First-principles data

Zn2SnN3 (Cmc2_1)
functional: r2SCAN+rVV10
ħω_p,a: 2.17 eV
b-axis plasma frequency: 2.76 eV
plasma frequency ω_p along c: 3.33 eV
largest plasma energy ħω_p along any direction: 3.33 eV

Ta3S2 (Aem2)
functional: r2SCAN meta-GGA
ħω_p,a: 0.72 eV
b-axis plasma frequency: 0.24 eV
plasma frequency ω_p along c: 0.66 eV

Y4MgAg3 (Im-3m)
functional: r2SCAN+rVV10
ħω_p,a: 3.14 eV
b-axis plasma frequency: 3.14 eV
plasma frequency ω_p along c: 3.14 eV
largest plasma energy ħω_p along any direction: 3.14 eV

Cu3Sn (Pm-3m)
functional: r2SCAN+rVV10
ħω_p,a: 8.42 eV
b-axis plasma frequency: 8.42 eV
plasma frequency ω_p along c: 8.42 eV
largest plasma energy ħω_p along any direction: 8.42 eV

GaSn2Ge2 (I4_1/amd)
functional: r2SCAN+rVV10
ħω_p,a: 3.75 eV
b-axis plasma frequency: 3.75 eV
plasma frequency ω_p along c: 3.26 eV
largest plasma energy ħω_p along any direction: 3.75 eV

Sc4Pd (I4/mmm)
functional: r2SCAN+rVV10
ħω_p,a: 3.08 eV
b-axis plasma frequency: 3.08 eV
plasma frequency ω_p along c: 1.15 eV
largest plasma energy ħω_p along any direction: 3.08 eV

IrBe2 (Cmcm)
functional: r2SCAN+rVV10
ħω_p,a: 4.60 eV
b-axis plasma frequency: 4.57 eV
plasma frequency ω_p along c: 7.77 eV
largest plasma energy ħω_p along any direction: 7.77 eV

IrZn2 (I4/mmm)
functional: r2SCAN+rVV10
ħω_p,a: 5.53 eV
b-axis plasma frequency: 5.53 eV
plasma frequency ω_p along c: 6.36 eV
largest plasma energy ħω_p along any direction: 6.36 eV